Simulation summary

Compound; System; Functional; Remark; Result
4H-silicon carbide; As_Si-F_C complex, polytype 4H, defect charge 0, local symmetry C1; PBEsol at r²SCAN's lattice; -; bond length F-Si (the shortest at the defect) 1.641 Å
fluorinated monoclinic HfO₂(001) surface with 7.6 bridging F atoms per nm²; "F atom (bonded to Si, and to Hf of the surface; one of 2 alike) of intact adsorbed SiF4, adsorbate coverage of 0.95 per nm²"; r²SCAN+rVV10; "one of several forms of this termination; the surface is metastable, as it has a lower form; at best metastable, as a reacted form is lower"; "bond length F-Si 1.83 Å; bond length F-Hf (to the surface) 2.23 Å; height above the adsorbate-free surface's top heavy atom 1.2 Å"